compound & space group & system & functional & longest Re bond length in the first coordination shell [angstrom] & mean transverse normal strain [%] \\
\hline
TaVRe & Imma & +1% [001] uniaxial strain & DFT (PBEsol) & 2.564 & -0.383 \\